| Crystal | Symmetry | System | Method | Remark | net spin moment [Bohr magnetons per atom] |
|---|---|---|---|---|---|
| Heusler ErPd₂In | - | (110) slab, film 9.4 angstroms in thickness | r2SCAN meta-GGA | - | 0.74 |
| Mn₄FePt₃ | Pmmm | - | r2SCAN meta-GGA | - | 2.44 |
| Os₂AlInO₈ | P1̄ | - | HSE06 hybrid DFT | doubtful | 0.17 |
| Cs2LiCrBr6 | P-3m1 | - | r²SCAN-L | - | 0.30 |
| SrCoNiP₂ | I4̄m2 | (100) slab, film 5.7 angstroms in thickness | HSE06 hybrid DFT | - | 0.17 |
| monoclinic wolframite-type CuWO4 | P2/c | (010) surface, 11.0 Å film | HSE06 hybrid DFT | not the ground state; doubtful: two programs disagree under PBEsol | 0.17 |
| MoZnInF₆ | P312 | (112̄0) slab, film 8.2 angstroms in thickness | DFT (PBEsol) | - | 0.33 |
| VCoPtPd | I-4m2 | (100) surface, 9.3 Å film | optB86b-vdW | - | 0.21 |